DFT results

PBEsol+DMFT predicts that FeNiPt6 (space group I4/mmm, No. 139) has a maximum long-time d-shell magnetic moment in the paramagnetic phase of 2.925 μ_B and a largest instantaneous d-shell magnetic moment of 3.078 μ_B.
PBEsol gives TaCo2 (space group Fd-3m, No. 227) a mean density of states in a window of roughly ±0.2 eV centred on E_F of 1.399 states/eV per atom, an electron spin polarization in an energy window around E_F of -16.28 % and a largest local magnetic moment (spin contribution) of 0.305 μ_B.
AM05 gives Mg2ZrMoN4 (space group P2/m) (remark: doubtful: it includes the strain energy of another functional's geometry) a formation energy from the elements of -1.19 eV atom⁻¹.
PBEsol+D3 predicts that C6H18N8O6Se2 (space group P-1, No. 2) (remark: doubtful) has a directional harmonic mean hole mass ⟨1/m_h*⟩⁻¹ of 9.257 m_e.
As measured, HgO (yellow, Pnma) has a refractive index of 2.37. r2SCAN predicts that rock salt mercury monoxide (relaxed from the rocksalt structure) has a R(589 nm) of 28.77 %, an optical constant n at 589 nm of 2.843, a 589 nm extinction coefficient of 1.094, an optical constant n at 193 nm of 1.382 and a 193 nm extinction coefficient of 1.422.
PBEsol predicts that Ag4Ba2SrCaBi4 (space group C2/m, No. 12) has a bulk elastic modulus of 41 GPa.
r2SCAN gives NbW2 (space group Fd-3m, No. 227) a mean density of states in a window of roughly ±0.2 eV centred on E_F of 1.001 states/eV per atom, a G_H of 83.73 GPa, an E_Hill of 226.6 GPa, a C11 of 340.9 GPa, a C12 of 216.2 GPa and a C44 of 102.0 GPa.
PBEsol gives NbCo3NiAg (space group Cm, No. 8) (Cm configuration, 42% heteroatomic pairs) an average volume per atom of 12.2 Å³ per atom.